crystal, symmetry, system, functional, remark, net moment [μB/atom]
Mg2Sc2MnS6, C2/m, "(110)-oriented surface, film 10.4 angstroms in thickness", r2SCAN, -, 0.45
EuNiSi2, Cmcm, -, PBEsol, not the ground state, 1.68
InMnF3, C2/m, -, r²SCAN+rVV10, not the ground state, 1.00
EuHgPb, P63mc, "(10-10)-oriented surface, film 17.2 angstroms in thickness", PBEsol, -, 2.36
MnPt3, P63/mmc, "(0001)-oriented surface, film 4.5 angstroms in thickness", HSE06, -, 1.35
Nb4Co3Ni5, Amm2, -, mTASK, -, 0.93
Co2PtAl3, -, "(110)-oriented slab, ≈8-Å-thick layer with the outermost Al substituted by Ga, indices in the ordered crystal's lattice basis", PBEsol, -, 0.15
Co3Pd3Ni, R3m, "(11-20)-oriented surface, film 5.2 angstroms in thickness", r2SCAN, -, 1.12
V2Sn2S3Se5, Cm, "isolated sheet, 2-layer stack", HSE12s, -, 0.22
Fe2Co3Si3, Amm2, -, LDA, -, 0.13
MnSbTe, P21/c, "(001) surface, 8.9 Å film", WC, doubtful, 0.61
La2Mn5B4, Fmmm, -, r2SCAN, -, 1.01